Simulation summary

The reaction C8H18O3P* + H2 → OctPO3H2 + H* at a full inhibitor layer of octylphosphonic acid (bound by OctPO3H2 → PC8H18O3* + ½ H2; 5.0 per nm²) on bare TiN(100) (1.78 nm² cell) was studied in rev-vdW-DF2//r²SCAN+rVV10 (remark: r2SCAN+rVV10 missed its lab check on layers' densities and losses; the saddle may be that of another motion), where its reaction barrier from the adsorbed state equals 1.61 eV and its saddle-point energy relative to the isolated reactants equals 1.54 eV.
The reaction Mo(cht)(CO)2* + H2 → MoH(CO)2(cht·H)* on Mo(cht)(CO)2*-decorated amorphous HfO2 (6.7 OH per nm²), made by Mo(cht)(CO)3 → Mo(cht)(CO)2* + CO (simulation cell cross-section 1.19 nm²) was studied in rev-vdW-DF2//r²SCAN+rVV10 (remark: not checked against measurements; a barrierless path may exist; a lower path may exist; one patch of a glass that a learned potential made; the precursor's own reaction is doubtful; the reference surface relaxed to a lower form; the saddle may be that of another motion; the surface rearranged as it relaxed), where its reaction barrier from the adsorbed state equals 1.66 eV and its saddle-point energy relative to the isolated reactants equals 1.57 eV.